First-principles data

Task: estimate the GGA-PBEsol result for polar orthorhombic (Pca21) ZrO2 with Ce on 6.25% of the cation sites ((111) film at -1% biaxial strain, one quasi-random Zr30Ce2O64 cell, uniform polarization reversal with the polar and spacer layers swapping roles) (remark: the same calculation in r2SCAN+rVV10 missed its lab check; real films switch at far lower fields).
Answer: intrinsic coercive field from the maximum slope of the switching path, forward 8.1 MV/cm and backward intrinsic coercive field (maximum-slope estimate from the switching path) 8.3 MV/cm

Task: estimate the HSE06 hybrid DFT result for the C_i defect in α-alumina (R-3c) (net spin moment: 1 μB for charge -1, 0 μB for charge -2) (remark: such values missed their lab check).
Answer: emission FWHM at 0 K for hole capture in charge state -2 0.69 eV